First-principles data

When AgInSn2 (P4/mmm) is calculated with HSE06, the density of states within about 0.2 eV of the Fermi level is 0.374 states/eV per atom and the mean Fermi velocity is 10.87 10⁵ m/s. When a thin film exposing the (010) face of CaInBr3 (thickness ≈ 14 Å, Ag substituted for the outermost In) is calculated with PBEsol, the electron affinity is 3.2 eV.